DFT results

[GGA-PBEsol] α-cristobalite SiO2(101) with 4.9 single silanols per nm², band of the bend of CH bonded to two C and Hf (the 5th highest in wavenumber of 5 such; 3 modes per cell) at the reacting site before the step O-Hf(C5H5)(OH)2* + H2O → O-Hf(OH)3* + CpH (earlier: HfCp(NMe2)3 binds at O-H and loses NMe2 as HNMe2, then H2O replaces the grafted group's NMe2 with OH, releasing HNMe2 (twice)), 1.6 nm² cell (remark: not checked against measurements): I_IR per cell (E ⊥ surface) = 65 km/mol